| formula | symmetry | case | functional | remark | result |
|---|---|---|---|---|---|
| TiAl2 | Cmmm | (010) surface, 6.1 Å film | DFT-PBE | - | electronic density of states near the Fermi level (within about 0.2 eV) 0.444 states/eV per atom |
| ordered PtGe$_{0.5}$Si$_{0.5}$ | Pmc2$_{1}$, No. 26 | (010) surface, t$_{film}$ = 18.0 Å | DFT-r2SCAN | doubtful | electronic density of states near the Fermi level (within about 0.2 eV) 0.348 states/eV per atom |
| Pt2Mo-type VNi2 | Immm | (001) surface, 3.8 Å film | DFT-PBEsol | - | electronic density of states near the Fermi level (within about 0.2 eV) 2.025 states/eV per atom |
| NiCoB$_{2}$ | Amm2, No. 38 | (110) surface, t$_{film}$ = 5.2 Å | DFT-PBEsol | - | electronic density of states near the Fermi level (within about 0.2 eV) 0.450 states/eV per atom |
| CaSiTe$_{3}$ | R3m, No. 160 | - | LDA (VWN) | - | electronic density of states near the Fermi level (within about 0.2 eV) 0.715 states/eV per atom |
| Mo | - | (110) surface, t$_{film}$ = 15.7 Å | DFT-r2SCAN | - | electronic density of states near the Fermi level (within about 0.2 eV) 0.714 states/eV per atom |
| delafossite PdCoO2 | R-3m | (11-20) surface, 8.4 Å film | DFT-PBE | - | electronic density of states near the Fermi level (within about 0.2 eV) 0.459 states/eV per atom |
| ordered Hf$_{0.5}$Ti$_{0.5}$Si$_{2}$ | C2/m, No. 12 | (001) surface, t$_{film}$ = 6.4 Å | DFT-r2SCAN | - | electronic density of states near the Fermi level (within about 0.2 eV) 0.343 states/eV per atom |
| 1T-CrTe$_{2}$ | - | - | rev-vdW-DF2 | - | electronic density of states near the Fermi level (within about 0.2 eV) 0.505 states/eV per atom; average electron speed at the Fermi level 5.209 10⁵ m/s; spin polarization near E$_{F}$ 48.86 %; largest atomic spin magnetic moment 2.667 μB |
| cubic double perovskite OsCaBa$_{2}$O$_{6}$ | - | - | DFT-PBE | - | electronic density of states near the Fermi level (within about 0.2 eV) 0.471 states/eV per atom; spin polarization near E$_{F}$ 86.92 %; largest atomic spin magnetic moment 0.841 μB |
| Ni2InSb | Pmn21 | (100) surface, 5.7 Å film | DFT (LDA) | - | electronic density of states near the Fermi level (within about 0.2 eV) 0.689 states/eV per atom |
| In$_{4}$CuAg | I422, No. 97 | (100) surface, t$_{film}$ = 10.3 Å | vdW-DF2 | - | electronic density of states near the Fermi level (within about 0.2 eV) 0.509 states/eV per atom |
| PtSeTe | P3m1, No. 156 | (11$\bar{2}$0) surface, t$_{film}$ = 9.8 Å | DFT-PBE | - | electronic density of states near the Fermi level (within about 0.2 eV) 0.293 states/eV per atom |
| LaSbTe | P4/nmm, No. 129 | (100) surface, t$_{film}$ = 6.5 Å | DFT-PBEsol | doubtful | electronic density of states near the Fermi level (within about 0.2 eV) 0.769 states/eV per atom |
| MoHfN$_{2}$ | P$\bar{6}$m2, No. 187 | (11$\bar{2}$0) surface, t$_{film}$ = 7.3 Å | DFT-PBE | - | electronic density of states near the Fermi level (within about 0.2 eV) 0.435 states/eV per atom |
| InAg$_{2}$ | R$\bar{3}$m, No. 166 | - | DFT-r2SCAN | - | electronic density of states near the Fermi level (within about 0.2 eV) 0.317 states/eV per atom; average electron speed at the Fermi level 11.55 10⁵ m/s |